Simulation summary

monoclinic HfO2 in P2_1/c, Sc substitutional on Hf (ScHf), charge 0, spin 1/2, about C1 symmetry, nucleus: Hf with 7 O at 2.03 to 2.21 Å, 2.14 Å from the atom with the most spin / HSE (remark: a lower, rearranged state exists; the isotropic part lacks core polarization) / ¹⁷⁷Hf principal hyperfine coupling constant (smallest in magnitude) -17.6 MHz / hafnium-177 hyperfine interaction tensor eigenvalue with the middle absolute value -18.7 MHz / hafnium-177 hyperfine interaction tensor eigenvalue farthest from zero -20.5 MHz